Computed values

Crystal & Space group & System & Method & Remark & Result \\
\hline
zinc-blende ZnSe & - & indium–nitrogen complex (In_Zn–N_Se), charge 0, C3v symmetry, local vibrational mode: the 2nd highest of 2, 2-fold degenerate & RPBE at r2SCAN's lattice & - & harmonic frequency calculated in the 64-atom host supercell with one k-point 510 cm-1 \\
Zn-substituted BAs (F-43m, 1.56% Zn occupancy on the B site, 5.7×10²⁰ cm⁻³) & - & regularly spaced neutral dopants, constrained to the pristine r2SCAN cell, no SO coupling & TASK on r2SCAN geometries & the same calculation in HSE06 missed its lab check & optical m* for p-type carriers 0.319 mₑ; Drude plasma frequency 1.57 eV \\
clean amorphous Al2O3 surface & - & W atom (in F5W; bonded to 5 F, and to 2 O of the surface) of reacted WF6 (split into F5W (on Al and O) and F (on Al)), adsorbed at an areal density of 0.90/nm² & PBEsol ΔSCF on r2SCAN+rVV10 geometries & its lab check passed, but had no case like this; one small patch, and a learned potential made the glass; its calibration, in a metal, may not carry over; other products may be lower; less sure, as electrons probably drifted into a level that the hole pulls down; functionals disagree widely; less sure for a transition metal in a compound & W 4f7/2 BE (vs. E_vac of the adsorbate-free surface, one-point calibration to experiment) 42.54 eV \\
Al & Fm-3m & vacancy-mediated migration of hafnium, on the Al sublattice, in a pair with one Al vacancy & PBEsol on r2SCAN geometries & the same calculation in r2SCAN missed its lab check on differences between solutes & Q with thermal equilibrium vacancies 2.01 eV; diffusion activation energy at constant vacancy concentration 1.32 eV \\
hexagonal GaN & - & cadmium–fluorine complex (Cd_Ga–F_i), charge -1, C1 but nearly Cs symmetry, local vibrational mode: the 6th highest of 8, in a phonon gap & DFT (r2SCAN) & - & KE(defect F)/KE(mode) 0.56; fraction of the mode's kinetic energy on one N atom 2.27 Å from the defect F atom 0.25; fraction of the mode's kinetic energy on one N atom 2.34 Å from the defect F atom 0.03; fraction of the mode's kinetic energy on one N atom 2.42 Å from the defect F atom 0.03; vibration angle of the defect's F atom with respect to the c-axis 85 ° \\
beta-Ga2O3 & - & substitutional calcium impurity at the gallium site (Ca_Ga), charge +1, spin 1, on the Ga site with 6 O at a mean 2.00 Å, about C1 symmetry, nucleus: Ga with 4 O at 1.81 to 1.88 Å, 3.59 Å from the atom with the most spin & r2SCAN on HSE06 geometries & the isotropic part lacks core polarization; in a test radical the isotropic part was over 25% off the all-electron value & Fermi contact term for ⁶⁹Ga -32.7 MHz; dipolar hyperfine coupling T(⁶⁹Ga) (A∥ = A_iso + 2T) -0.53 MHz \\
B3 AlAs & - & carbon–hydrogen complex (C_As–H_i), charge -2, C2v symmetry, local vibrational mode: the 5th highest of 14 & DFT (r2SCAN) & - & KE(defect C)/KE(mode) 0.78; KE(Al)/KE(mode) for Al at 1.98 Å from defect C (higher ratio of 2 such atoms) 0.09; fraction of the mode's kinetic energy on an Al atom 1.98 Å from the defect's C (smaller fraction of 2 such atoms) 0.09; KE(defect H)/KE(mode) 0.04; tilt of the defect C atom's oscillation direction away from ⟨110⟩ 1 ° \\
cubic GaP & - & silicon–vacancy complex (Si_Ga–V_Ga), charge -1, spin 1/2, about C1 symmetry, nucleus: P with 3 Ga at 2.35 Å, with the most spin & hybrid DFT (HSE06) & the isotropic part lacks core polarization & ³¹P Fermi contact hyperfine constant 495 MHz; ³¹P dipolar HFC A_dip (A∥ = A_iso + 2A_dip) 209 MHz \\